DFT results

Within r2SCAN+rVV10, a (210) slab in vacuum with 5 cation layers cleaved from bulk rock-salt MgO (space group Fm-3m) (no adsorbates) (remark: not checked against measurements) is found to have a surface stress σ_s parallel to the 4.19 Å side of the cell (+ tensile, − compressive) of 5.43 N/m, a surface stress ⊥ 4.19 Å cell edge (+ tensile, − compressive) of -1.32 N/m and a magnitude of the surface shear stress along the 4.19 Å cell edge of 0.00 N/m.